Computed values

At the DD-r²SCANH level, CaN$_2$Cl$_2$ [C2/m, no. 12] ((001)-plane biaxial strain: +1.6%) shows a computed band gap of 10.00 eV. At the EAM (force field) level, TaAg$_2$Cu$_3$ [P4mm, no. 99] (at 8 gigapascals) (remark: doubtful: it relaxed to a cell whose proportions differ from the given one's by over 8%; without LO-TO splitting) shows a maximum zone-center phonon frequency (no LO-TO splitting) of 249 cm⁻¹. At the r²SCAN+rVV10 level, Ti$_4$Ni$_4$In$_2$BiSb [I$\bar{4}$, no. 82] shows an average volume per atom of 17.3 A^3/atom. At the HSE level, CuGe$_2$Bi$_3$ [Imm2, no. 44] shows a computed band gap of 0.00 eV. At the HSE level, Na2CdSnS4 [I-4] shows a computed minimum direct band gap of 3.015 eV. According to HSE03+SOC, Hf$_2$ZrTi$_3$N$_6$ [C2/m, no. 12] (uniaxial [100] strain of -0.8%) has an average volume per atom of 10.5 A^3/atom. At the AM05 level, HgTlAlSeTe$_3$ [P1, no. 1] shows a hole conductivity effective mass (directional harmonic mean) of 0.139 mₑ. According to r²SCAN+SOC, Ge3ScGaTe6 [R3m] (remark: doubtful: it includes the strain energy of another functional's geometry) has a formation energy per atom of -0.37 eV per atom.